crystal; case; method; remark; result
a-In–Ga–Zn–O with cation ratio In:Ga:Zn = 1:2:1; O atom (bonded to 3 In at 2.07 to 2.12 Å), quenched, defect-free, sample ID 6; LAK on r2SCAN geometries; "such values missed their lab check; a learned potential made the glass"; ¹⁷O quadrupole coupling constant (C_Q) 4.44 MHz
amorphous Ga2O3; "O atom (bonded to 4 Ga; 3.33 Å from the defect) at interstitial H (charge -1; as H on metal; nearest metals Ga at 1.6 Å, Ga at 2.8 Å, Ga at 2.9 Å, Ga at 3.0 Å and Ga at 3.2 Å)"; r²SCAN; "such values missed their lab check; a learned potential made the glass; usually not the lowest form at this charge"; "¹⁷O quadrupole coupling constant (C_Q) 2.84 MHz; η_Q 0.77"
a-In–Ga–Zn–O with cation ratio In:Ga:Zn = 2:3:1; "O atom (bonded to 1 In and 2 Ga; 2.79 Å from the defect) at an O vacancy (charge 0; the missing O was bonded to 2 In and 2 Ga; nearest metals Ga at 1.7 Å, In at 1.9 Å, Ga at 2.6 Å, In at 2.7 Å and Ga at 3.6 Å)"; LAK on r2SCAN geometries; "such values missed their lab check; a learned potential made the glass"; ¹⁷O quadrupole coupling constant (C_Q) 3.81 MHz
a-InGaO (In:Ga = 1:1); "O atom (bonded to 1 In and 2 Ga; 3.86 Å from the defect) at an O vacancy with one H 4.3 Å away (charge -1; as H on metal; the missing O was bonded to 1 In and 2 Ga; the metals nearest to the vacant site are Ga at 1.6 Å, Ga at 1.7 Å, In at 1.8 Å, Ga at 2.7 Å and Ga at 4.2 Å)"; r²SCAN; "such values missed their lab check; a learned potential made the glass; metals trap two of the electrons, and in HSE06 such forms are almost never as stable as charge +1"; "¹⁷O quadrupole coupling constant (C_Q) 3.87 MHz; η_Q 0.50"
a-InZnO (In:Zn = 5:1); "O atom (bonded to 3 In; to 4 In without the defect; 2.00 Å from the defect) at an O vacancy (charge 0; the missing O was bonded to 3 In; nearest metals In at 2.3 Å, In at 2.3 Å, In at 2.4 Å, In at 2.8 Å and In at 3.2 Å)"; HSE06 on r2SCAN geometries; "such values missed their lab check; a learned potential made the glass"; ¹⁷O quadrupole coupling constant (C_Q) 4.95 MHz
amorphous In-Ga oxide (In:Ga = 3:1); O atom (bonded to 4 In at 2.13 to 2.31 Å), defect-free, quenched sample 7; LAK on r2SCAN geometries; "such values missed their lab check; a learned potential made the glass; the sign means little, as η is near 1"; ¹⁷O quadrupole coupling constant (C_Q) -1.76 MHz
a-GaZnO (Ga:Zn = 2:1); "O atom (bonded to 3 Ga; 3.66 Å from the defect) at an O vacancy holding two H (charge +2; as one H on metal and a hydroxyl; the missing O was bonded to 2 Ga and 2 Zn; nearest metals Ga at 1.9 Å, Zn at 1.9 Å, Ga at 2.4 Å, Zn at 2.5 Å and Zn at 3.3 Å)"; HSE06 on r2SCAN geometries; "such values missed their lab check; a learned potential made the glass"; ¹⁷O quadrupole coupling constant (C_Q) 5.29 MHz
a-In–Ga–Zn–O with cation ratio In:Ga:Zn = 1:1:2; O atom (bonded to 2 In, 1 Ga and 1 Zn at 1.89 to 2.27 Å), quenched, defect-free, sample ID 8; r2SCAN with semicore states; "such values missed their lab check; a learned potential made the glass"; ¹⁷O quadrupole coupling constant (C_Q) -2.74 MHz
amorphous In-Zn oxide (In:Zn = 1:5); "O atom (bonded to 4 Zn; 2.86 Å from the defect) at an O vacancy holding one H (charge +1; as H on metal; the missing O was bonded to 4 Zn; nearest metals Zn at 1.9 Å, Zn at 2.0 Å, Zn at 2.0 Å, Zn at 2.6 Å and In at 3.0 Å)"; LAK on r2SCAN geometries; "such values missed their lab check; a learned potential made the glass"; ¹⁷O quadrupole coupling constant (C_Q) 3.81 MHz
a-InGaO (In:Ga = 2:1); O atom (bonded to 2 In and 1 Ga at 1.87 to 2.21 Å), quenched, defect-free, sample ID 4; r2SCAN with semicore states; "such values missed their lab check; a learned potential made the glass"; ¹⁷O quadrupole coupling constant (C_Q) 2.99 MHz
amorphous In2O3; O atom (bonded to 4 In at 2.12 to 2.22 Å), defect-free, quenched sample 6; r2SCAN with semicore states; "such values missed their lab check; a learned potential made the glass; the sign means little, as η is near 1"; ¹⁷O quadrupole coupling constant (C_Q) -1.09 MHz
amorphous In-Ga-Zn oxide (In:Ga:Zn = 3:2:1); "O atom (bonded to 3 In and 1 Zn; 3.10 Å from the defect) at interstitial H (charge -1; as H on metal; nearest metals In at 1.8 Å, Zn at 2.1 Å, Ga at 2.7 Å, Zn at 3.1 Å and Ga at 3.5 Å)"; HSE06 on r2SCAN geometries; "such values missed their lab check; a learned potential made the glass; usually not the lowest form at this charge"; ¹⁷O quadrupole coupling constant (C_Q) 2.62 MHz
a-InGaO (In:Ga = 1:2); "O atom (bonded to 1 In and 2 Ga; 2.79 Å from the defect) at an O vacancy (charge +2; the missing O was bonded to 1 In and 2 Ga; nearest metals Ga at 1.8 Å, In at 2.1 Å, Ga at 2.6 Å, Ga at 3.2 Å and In at 3.3 Å)"; HSE06 on r2SCAN geometries; "such values missed their lab check; a learned potential made the glass; includes a lasting rearrangement of the glass"; ¹⁷O quadrupole coupling constant (C_Q) 5.71 MHz
a-In–Ga–Zn–O with cation ratio In:Ga:Zn = 5:1:3; "O atom (bonded to 3 In and 1 Zn; to 2 In and 1 Zn without the defect; 2.75 Å from the defect) at an O vacancy with one H 3.7 Å away (charge +1; as H on metal; the missing O was bonded to 3 In and 1 Zn; the metals nearest to the vacant site are Zn at 1.6 Å, In at 2.1 Å, In at 2.6 Å, Zn at 3.0 Å and In at 3.0 Å)"; r²SCAN; "such values missed their lab check; a learned potential made the glass"; "¹⁷O quadrupole coupling constant (C_Q) -2.24 MHz; η_Q 0.17"
amorphous InGaZnO4 (cooled at 3 K/ps); O atom (bonded to 1 In, 1 Ga and 2 Zn at 1.87 to 2.18 Å), defect-free, quenched sample 6; r2SCAN with semicore states; "such values missed their lab check; a learned potential made the glass"; ¹⁷O quadrupole coupling constant (C_Q) -2.22 MHz
amorphous In-Zn oxide (In:Zn = 2:1); "O atom (bonded to 3 In; 2.93 Å from the defect) at an O vacancy (charge 0; the missing O was bonded to 3 In and 1 Zn; nearest metals In at 1.2 Å, In at 2.2 Å, In at 2.4 Å, Zn at 2.6 Å and In at 3.6 Å)"; LAK on r2SCAN geometries; "such values missed their lab check; a learned potential made the glass; it may ionize in a larger cell; the sign means little, as η is near 1"; ¹⁷O quadrupole coupling constant (C_Q) 4.77 MHz
a-GaZnO (Ga:Zn = 5:1); "O atom (bonded to 2 Ga and 1 Zn; 2.53 Å from the defect) at an O vacancy holding two H (charge 0; as two H on metals; the missing O was bonded to 3 Ga; nearest metals Ga at 1.8 Å, Ga at 2.1 Å, Ga at 2.2 Å, Ga at 3.1 Å and Zn at 3.4 Å)"; HSE06 on r2SCAN geometries; "such values missed their lab check; a learned potential made the glass"; ¹⁷O quadrupole coupling constant (C_Q) 5.49 MHz
a-InGaO (In:Ga = 1:5); O atom (bonded to 3 Ga at 1.86 to 1.88 Å) (the 2nd highest in coupling of 3 such), quenched, defect-free, sample ID 4; LAK on r2SCAN geometries; "such values missed their lab check; a learned potential made the glass"; ¹⁷O quadrupole coupling constant (C_Q) 5.82 MHz
a-InZnO (In:Zn = 1:1); "O atom (bonded to 4 Zn; 3.35 Å from the defect) at interstitial H (charge -1; as a hydroxyl; nearest metals Zn at 2.5 Å, Zn at 2.6 Å, Zn at 2.7 Å, In at 2.9 Å and Zn at 3.2 Å)"; LAK on r2SCAN geometries; "such values missed their lab check; a learned potential made the glass; it may ionize in a larger cell; metals trap two of the electrons, and in HSE06 such forms are almost never as stable as charge +1"; ¹⁷O quadrupole coupling constant (C_Q) 2.74 MHz
a-GaZnO (Ga:Zn = 1:5); "O atom (bonded to 4 Zn; 2.86 Å from the defect) at interstitial H (charge -1; as H on metal; nearest metals Zn at 1.7 Å, Zn at 1.8 Å, Zn at 2.8 Å, Zn at 3.3 Å and Zn at 3.4 Å)"; r²SCAN; "such values missed their lab check; a learned potential made the glass; usually not the lowest form at this charge"; "¹⁷O quadrupole coupling constant (C_Q) 2.31 MHz; η_Q 0.26"
a-In–Ga–Zn–O with cation ratio In:Ga:Zn = 4:2:3; "O atom (bonded to 1 In, 1 Ga and 1 Zn; 2.76 Å from the defect) at an O vacancy holding two H (charge 0; as two H on metals; the missing O was bonded to 1 In, 1 Ga and 2 Zn; nearest metals Ga at 1.6 Å, Zn at 1.9 Å, In at 2.5 Å, Zn at 2.7 Å and Zn at 3.4 Å)"; r²SCAN; "such values missed their lab check; a learned potential made the glass"; "¹⁷O quadrupole coupling constant (C_Q) 6.18 MHz; η_Q 0.25"
a-GaZnO (Ga:Zn = 1:1); "O atom (bonded to 2 Ga and 1 Zn; 3.94 Å from the defect) at an O vacancy (charge +2; the missing O was bonded to 2 Ga and 2 Zn; nearest metals Ga at 2.2 Å, Zn at 2.4 Å, Zn at 2.5 Å, Ga at 2.6 Å and Ga at 3.2 Å)"; HSE06 on r2SCAN geometries; "such values missed their lab check; a learned potential made the glass"; ¹⁷O quadrupole coupling constant (C_Q) 5.37 MHz
a-In–Ga–Zn–O with cation ratio In:Ga:Zn = 4:1:1; "O atom (bonded to 4 In; 2.35 Å from the defect) at an O vacancy (charge +2; the missing O was bonded to 4 In; nearest metals In at 2.0 Å, In at 2.3 Å, In at 2.5 Å, In at 2.6 Å and In at 3.1 Å)"; HSE06 on r2SCAN geometries; "such values missed their lab check; a learned potential made the glass; includes a lasting rearrangement of the glass"; ¹⁷O quadrupole coupling constant (C_Q) 1.92 MHz
a-InZnO (In:Zn = 1:2); O atom (bonded to 2 In and 1 Zn at 1.87 to 2.19 Å), quenched, defect-free, sample ID 7; r2SCAN with semicore states; "such values missed their lab check; a learned potential made the glass"; ¹⁷O quadrupole coupling constant (C_Q) -3.21 MHz
a-In–Ga–Zn–O with cation ratio In:Ga:Zn = 3:1:1; "O atom (bonded to 1 In, 1 Ga and 1 Zn; 2.92 Å from the defect) at an O vacancy with one H 3.9 Å away (charge +1; as H on metal; the missing O was bonded to 1 In and 3 Zn; the metals nearest to the vacant site are Zn at 2.0 Å, Zn at 2.1 Å, Zn at 2.4 Å, In at 2.5 Å and In at 3.0 Å)"; r²SCAN; "such values missed their lab check; a learned potential made the glass"; "¹⁷O quadrupole coupling constant (C_Q) 4.61 MHz; η_Q 0.42"
a-In–Ga–Zn–O with cation ratio In:Ga:Zn = 1:4:1; "O atom (bonded to 2 Ga and 1 Zn; 3.94 Å from the defect) at an O vacancy (charge +2; the missing O was bonded to 1 In and 2 Ga; nearest metals Ga at 2.1 Å, In at 2.1 Å, Ga at 2.6 Å, Ga at 3.0 Å and In at 3.5 Å)"; LAK on r2SCAN geometries; "such values missed their lab check; a learned potential made the glass"; ¹⁷O quadrupole coupling constant (C_Q) 6.03 MHz
a-In–Ga–Zn–O with cation ratio In:Ga:Zn = 2:1:3; "O atom (bonded to 1 In and 3 Zn; to 1 In and 2 Zn without the defect; 2.96 Å from the defect) at interstitial H (charge -1; as a hydroxyl; nearest metals Zn at 2.3 Å, Zn at 2.3 Å, Zn at 2.5 Å, Zn at 2.6 Å and Zn at 2.8 Å)"; HSE06 on r2SCAN geometries; "such values missed their lab check; a learned potential made the glass; metals trap two of the electrons, and in HSE06 such forms are almost never as stable as charge +1; includes a lasting rearrangement of the glass"; ¹⁷O quadrupole coupling constant (C_Q) 2.52 MHz
a-In–Ga–Zn–O with cation ratio In:Ga:Zn = 1:3:2; "O atom (bonded to 1 Ga and 2 Zn; 3.07 Å from the defect) at an O vacancy with one H 2.2 Å away (charge -1; as H on metal; the missing O was bonded to 3 Ga; the metals nearest to the vacant site are Ga at 1.6 Å, Ga at 1.6 Å, Ga at 2.5 Å, Ga at 3.2 Å and Ga at 3.3 Å)"; r²SCAN; "such values missed their lab check; a learned potential made the glass; metals trap two of the electrons, and in HSE06 such forms are almost never as stable as charge +1"; "¹⁷O quadrupole coupling constant (C_Q) 4.44 MHz; η_Q 0.43"
amorphous In-Ga-Zn oxide (In:Ga:Zn = 2:1:2); "O atom (bonded to 1 In, 1 Ga and 2 Zn; 3.72 Å from the defect) at interstitial H (charge +1; as a hydroxyl; nearest metals Zn at 2.3 Å, Ga at 2.5 Å, Zn at 2.5 Å, In at 2.7 Å and Ga at 2.9 Å)"; r²SCAN; "such values missed their lab check; a learned potential made the glass"; "¹⁷O quadrupole coupling constant (C_Q) 1.24 MHz; η_Q 0.88"
amorphous In-Ga-Zn oxide (In:Ga:Zn = 3:1:2); "O atom (bonded to 1 Ga and 3 Zn; 3.80 Å from the defect) at interstitial H (charge +1; as a hydroxyl; nearest metals Zn at 2.5 Å, In at 2.5 Å, In at 2.8 Å, In at 2.9 Å and Ga at 2.9 Å)"; LAK on r2SCAN geometries; "such values missed their lab check; a learned potential made the glass"; ¹⁷O quadrupole coupling constant (C_Q) -3.05 MHz
a-In–Ga–Zn–O with cation ratio In:Ga:Zn = 1:3:6; "O atom (bonded to 2 In and 2 Zn; 3.51 Å from the defect) at interstitial H (charge -1; as a hydroxyl; nearest metals Zn at 2.5 Å, Zn at 2.6 Å, In at 2.7 Å, In at 2.8 Å and In at 3.1 Å)"; LAK on r2SCAN geometries; "such values missed their lab check; a learned potential made the glass; metals trap two of the electrons, and in HSE06 such forms are almost never as stable as charge +1"; ¹⁷O quadrupole coupling constant (C_Q) 3.16 MHz